First-principles data

According to PBEsol, neutral N at an interstitial site (N_i) in Au5PdCa8 in I-4, no. 82 (28 atoms per supercell, pure elements as reference) has a formation enthalpy of -0.76 eV.